Simulation summary

According to scalar-relativistic LDA, a free pair of neutral palladium and tantalum atoms (lowest electronic state found, relative to the separate atoms) (remark: not checked against measurements; lacks spin-orbit coupling, which matters here) has an interaction energy (1.8 Å apart) of -0.956 eV, an interaction energy (2 Å apart) of -3.668 eV and an interaction energy (2.2 Å apart) of -4.274 eV.